formula, space group, case, functional, remark, result
"first saddle point for Zr-N bond cleavage in ZrF3-NH2, a cluster model of an oxidised zirconium nitride surface, by HF in water", -, "3 further explicit waters, etchant at 1 mol/L, a path on which the metal first binds the new group; at this point: Zr-F forms and H transfer", ωB97M-V/SMD//B3LYP-D4, -, "WBI of the Zr–N bond to the leaving group 0.42; IAO-derived charge of the zirconium center 1.92 e; IAO charge q(N) of the leaving atom -0.77 e; WBI(Zr–F, forming) 0.07"
a-GaZnO (Ga:Zn = 1:5), -, "O atom (bonded to 1 Ga and 2 Zn; 2.77 Å from the defect) at an O vacancy with one H 2.3 Å away (charge -1; as H on metal; the missing O was bonded to 1 Ga and 3 Zn; the metals nearest to the vacant site are Zn at 1.3 Å, Ga at 1.5 Å, Zn at 2.0 Å, Zn at 2.4 Å and Zn at 3.5 Å)", LAK on r²SCAN geometries, "such values missed their lab check; a learned potential made the glass; metals trap two of the electrons, and in HSE06 such forms are almost never as stable as charge +1", nuclear quadrupole coupling constant C_Q of ¹⁷O 4.23 MHz
bixbyite-phase In2O3 (111) surface after fluorination (3.4 × 10¹⁴ bridging F atoms/cm²), -, "Cl atom (bonded to 2 In of the surface) of reacted SiMe3Cl (split into C3H9FSi (with F from the slab, with no bond to the surface) and Cl (on In)), θ = 0.56 nm⁻²", HSE06 ΔSCF on r²SCAN+rVV10 geometries, "its lab check passed, but had no case like this; other products may be lower", "Cl 2p3/2 core-level binding energy (CLBE, from the surface's pre-adsorption vacuum level, aligned to one measured peak) 204.07 eV"
(10-10) face of AlN with all outermost Al singly NH2-terminated and all outermost N singly H-terminated, -, "reaction N-H* + AlH3(NMe3) → N-AlH2(NMe3)* + H2 (first ligand exchange), calculated in a cell of 0.93 square nanometers", HSE06-D3(BJ)//r²SCAN+rVV10, r2SCAN+rVV10 missed its lab check on barriers; a higher saddle may lie on the way; a lower path may exist; other bonds change too, "activation barrier for the reverse reaction, starting from the adsorbed products 1.95 eV"
amorphous In-Ga oxide (In:Ga = 1:1), -, "O atom (bonded to 2 In and 1 Ga; 3.82 Å from the defect) at interstitial H (charge -1; as a hydroxyl; nearest metals Ga at 2.4 Å, In at 2.7 Å, In at 2.8 Å, Ga at 3.0 Å and Ga at 3.1 Å)", LAK on r²SCAN geometries, "such values missed their lab check; a learned potential made the glass; it may ionize in a larger cell; metals trap two of the electrons, and in HSE06 such forms are almost never as stable as charge +1", nuclear quadrupole coupling constant C_Q of ¹⁷O 4.43 MHz
alpha-Al2O3, "R-3c, No. 167", "Mg-on-Al substitution paired with a Mg-on-Al substitution, charge 0, spin 1, about Ci symmetry, nucleus: O with 4 Al at 1.85 to 2.00 Å, 2.62 Å from the atom with the most spin, mean of 2 alike", HSE, -, ¹⁷O A-tensor eigenvalue of smallest magnitude 1.89 MHz; intermediate-magnitude principal value of the ¹⁷O hyperfine tensor 1.95 MHz; ¹⁷O HFC principal value Aii (greatest in magnitude) -5.95 MHz; A_iso^core(¹⁷O) 2.01 MHz
"oxygen-deficient ferroelectric o-phase ZrO2 (Pca2_1), uncompensated, O-site vacancy fraction 1.56%", -, "lattice-matched to the (001) plane of the polar phase at +2% biaxial strain, in its own lowest-energy orientation, Zr32O63 supercell", GGA-PBEsol, not checked against measurements, smallest of the three pseudocubic lattice parameters 4.983 Å; intermediate pseudocubic lattice constant 5.152 Å; longest pseudocubic lattice parameter 5.360 Å
an O vacancy with added H near the interface of amorphous HfO2 on amorphous Al2O3, -, 0.9 Å into the amorphous Al2O3 from interface 1, r²SCAN, one site in one model; a lower structure may be missing; the passivant doesn't stay bonded at the defect; a nearby site is lower; a lower state of another sort isn't counted; includes a wider rearrangement of the stack; its depth differs with its charge; not checked against measurements, "energy to release H to an interstitial site 4.6 Å into amorphous Al2O3, Fermi level at the VBM of amorphous HfO2 -0.21 eV"
monoclinic HfO2, P21/c, "Ba on Hf's site next to interstitial Cu, charge +1, spin 1, about C1 symmetry, nucleus: O with 1 O at 2.04 Å and 4 Hf at 2.14 to 2.75 Å, 4.88 Å from the atom with the most spin", r²SCAN on HSE06 geometries, in a test radical the isotropic part was over 25% off the all-electron value, "¹⁷O hyperfine coupling (Axx + Ayy + Azz)/3 -53.1 MHz; axial component of the ¹⁷O hyperfine tensor, (A∥ − A_iso)/2 -41.2 MHz"
one F atom on free-standing monolayer h-BN with a Stone–Wales defect, -, "faces of the relaxed defect differ, and one is labelled the upper face", transition-state theory on HSE06-D3(BJ) on r²SCAN+rVV10 geometries, "not checked against measurements; bonds of the sheet break open; the atom heals the defect; rough, by a factor of ten or more; no tunnelling", "log10 k in s⁻¹ for penetration from the landing site, arrival from above, 25 °C -47.5; log10 k in s⁻¹ for penetration from the landing site, arrival from above, 400 °C -14.1"
reaction NH2* + O* → NH* + OH* on Al-terminated NiAl(100), -, -, r²SCAN+rVV10//rev-vdW-DF2, not checked against measurements, ΔE_rxn (species adsorbed separately) 0.84 eV
α-AlF3(11-20) surface, -, "reaction Al(NH3)2* + 3 F* → Al vacancy + AlF3(NH3)2(g) at a top Al atom (originally bonded to 5 F), simulation cell with a 1.39 nm² cross-section parallel to the surface", RPBE//r²SCAN+rVV10, not checked against measurements; a state may be metastable, E_des of the etch product 2.42 eV